First-principles data

Crystal & Space group & Theory & Remark & Magnetic moment per atom [μB/atom] \\
\hline
CaTiCl6 & R-3, no. 148 & rev-vdW-DF2 & - & 0.0 \\
LaCuP & P63/mmc & r²SCAN & - & 0.0 \\
TbNiGa2 & Cmcm, no. 63 & r²SCAN & 4f moments left out & 0.0 \\
Ca2NdNi4 & R-3m, no. 166 & r²SCAN & 4f moments left out; the magnetic order is undecided & 0.0 \\
Mg4Cu3As4 & P-42m, no. 111 & r²SCAN & - & 0.0 \\
GeO & Pnma, no. 62 & r2SCAN+D4 & - & 0.0 \\
ReOsAl3Si & Amm2, no. 38 & r²SCAN & - & 0.0 \\
La3V2N6 & I4/mmm, no. 139 & r²SCAN & - & 0.0 \\
Tl2TiTeO6 & R3, no. 146 & r2SCAN+rVV10 & - & 0.0 \\
BaHBr & P4/nmm, no. 129 & r2SCAN+rVV10 & - & 0.0 \\
CuZnTe2 & P3m1, no. 156 & PBE & - & 0.0 \\
Si(BO3)Cl & P2_1, no. 4 & r2SCAN+rVV10 & - & 0.0 \\